{"formula": "Co2Si", "sg": "Fm-3m", "xc": "DFT-PBE", "formation energy [eV per atom]": -0.18, "expt.": "Co2Si (Pnma): formation enthalpy = -115 kJ/mol (298 K)"}
{"formula": "Pb2Sn8Se5Te5", "sg": "Cm", "xc": "SCAN", "remark": "doubtful: it includes the strain energy of another functional's geometry", "formation energy [eV per atom]": -0.34}
{"formula": "α-PbO2-type GeO2", "xc": "MACE-MPA-0 (machine-learned potential)", "formation energy [eV per atom]": -1.75, "expt.": "GeO2 (phase not stated): formation enthalpy = -138.7 kcal/mol (crystalline)"}
{"formula": "Fe2PBr", "sg": "P4mm", "case": "spins ferromagnetic", "xc": "PBE+D3(BJ)", "formation energy [eV per atom]": -0.08}
{"formula": "Sn3Zr2TiO9", "sg": "Amm2", "xc": "SevenNet-0 (machine-learned potential)", "formation energy [eV per atom]": -2.38}
{"formula": "W2Re2Se7Te", "sg": "Pm", "xc": "SevenNet-0 (machine-learned potential)", "remark": "doubtful: it includes the strain energy of another functional's geometry", "formation energy [eV per atom]": -0.42}
{"formula": "ScTaCl8", "sg": "P2", "xc": "PBE+D3(BJ)", "formation energy [eV per atom]": -1.74}
{"formula": "RuOS", "sg": "Cmmm", "xc": "MACE-MPA-0 (machine-learned potential)", "remark": "doubtful: it relaxed to a cell whose proportions differ from the given one's by over 8%", "formation energy [eV per atom]": -0.52}
{"formula": "VN", "sg": "P63mc", "xc": "DFT-PBE", "remark": "doubtful: it includes the strain energy of another functional's geometry", "formation energy [eV per atom]": -0.74, "expt.": "VN (Fm-3m): formation enthalpy = -52 kcal/mol (298 K)"}
{"formula": "BiSe", "sg": "Fm-3m", "xc": "PBE+D3(BJ)", "formation energy [eV per atom]": -0.19, "expt.": "BiSe (P-3m1): formation enthalpy = -46.1 kJ/mol (298.15 K)"}
{"formula": "TaReS4", "sg": "P-6m2", "xc": "DFT-r2SCAN", "remark": "doubtful: it includes the strain energy of another functional's geometry", "formation energy [eV per atom]": -0.78}
{"formula": "SnGeO2", "sg": "Imma", "xc": "DFT (LDA)", "remark": "doubtful: it includes the strain energy of another functional's geometry", "formation energy [eV per atom]": -1.43}